According to r²SCAN+D3(BJ)+SOC, InAu3Y3Mg2 in Amm2 has a density of states within about 0.2 eV of the Fermi energy of 0.615 states/eV per atom. According to LDA, the (100) NiPt2W surface in I4/mmm (slab thickness = 3.8 Å) has a density of states within about 0.2 eV of the Fermi energy of 1.305 states/eV per atom. According to MACE-MPA-0 (machine-learned potential), C on the N site (next to 4 Sc and 1 Y) in Sc2YN3 in Cmcm (1 out of 18) has a substitution energy E_sub of 3.91 eV. At the MACE-MPA-0 (machine-learned potential) level, Sn6Au2NiPd in P2_1/c (remark: without LO-TO splitting) shows a top zone-centre optical mode of 205 cm-1. At the vdW-DF-cx level, the (100) IrLaCa2 surface in Pnma (slab thickness = 3.8 Å) shows a work function Φ of 1.50 eV. According to r²SCAN+D3(BJ), W3TaS4Se4 in Pmm2 has a lattice parameter a of 3.274 angstrom, a b lattice parameter of 12.68 angstrom and a lattice parameter c of 5.671 angstrom. At the r²SCAN0 level, Fr3OI in P63/mmc shows a theoretical widest gap in the density of states around EF of 3.292 eV and a theoretical E_LUMO − E_HOMO of 3.292 eV. At the LDA level, a neutral Al vacancy in Y3Cu2Al in P4/mmm (24-atom cell) shows a density of states within about 0.4 eV of the Fermi energy of 0.854 states/eV per atom. According to rVV10, ZrSiS4 in P2/m has a volume per atom of 21.0 Å³ per atom. At the HISS+SOC level, W on the Nb site in Nb2HfC3 in P-3m1 (1 out of 8) shows a density of states within about 0.4 eV of the Fermi energy of 0.224 states/eV per atom. According to GGA-PBEsol, Sn2BaTe3 in Pmc2_1 has an electron band mass of 0.23 m0. At the r²SCAN level, S on the O site (site 3 of 3) in Pb2NaO6I in P2_1/c (1 out of 24) shows a substitution energy E_sub of 2.52 eV. According to HSE03, W on the Sc site (12-fold site) in Sc4O in Pm-3m (1 out of 32) has a density of states within about 0.4 eV of the Fermi energy of 1.162 states/eV per atom. At the DD-r²SCANH level, Bi substituting for Be in zinc-blende BeS in F-43m (6.25% Bi) shows a theoretical widest gap in the density of states around EF of 2.538 eV and a theoretical E_LUMO − E_HOMO of 0.000 eV. In the lab, undoped BeS (F-43m) shows a band gap of 5.5 eV. At the HSE06+D3(BJ) level, Sn4NbS6Se4 in P3m1 shows a density of states within about 0.4 eV of the Fermi energy of 0.120 states/eV per atom. At the SevenNet-l3i5 (machine-learned potential) level, neutral antisite Co on the Ti sublattice (site 2 of 2) in AlGaCo2Mn2Ti2 in P-4m2 (32-atom simulation cell, with respect to the elemental phases) shows a ΔEf of 1.13 eV. At the OFR2 level, neutral antisite Ta on the Nb sublattice in NbTaSi3C5 in P3m1 (40-atom simulation cell, with respect to the elemental phases) (remark: doubtful: it includes the strain energy of another functional's geometry) shows a ΔEf of -0.09 eV. At the HSE level, a neutral missing H atom in RhAgCaH6 in F-43m (72 atoms per supercell) shows a theoretical widest gap in the density of states around EF of 0.837 eV, a theoretical E_LUMO − E_HOMO of 0.825 eV, a total magnetic moment per cell of 1 μ_B and a maximum local spin moment of 0.191 μ_B. At the PET-OMat-S (machine-learned potential) level, a neutral Al vacancy in Ti4GaAlN2 in P-6m2 (32-atom cell, from the pure elements) shows a ΔEf of 2.77 eV. At the HSE level, the (101) surface of Ca9In4 in I4/m (9.8 Å film) shows a density of states within about 0.2 eV of the Fermi energy of 0.529 states/eV per atom. According to rVV10, Se on the I site (site 1 of 2) in S4O15I2 in P1 (25% Se doping) has a total magnetic moment per cell of 1 μ_B. At the vdW-DF-cx level, the (10-10) Al3Au2RhHf3 surface in P-62m (slab thickness = 11.5 Å) (remark: doubtful: it includes the strain energy of another functional's geometry) shows a specific surface energy of 2.36 J/m². At the r²SCAN level, the (11-20) surface of GePbC in P-3m1 (3.9 Å film) shows an E_vac − E_VBM of 4.57 eV. At the HSEsol level, Cd8S3Se5 in P3m1 shows a theoretical widest gap in the density of states around EF of 1.500 eV and a theoretical E_LUMO − E_HOMO of 1.500 eV.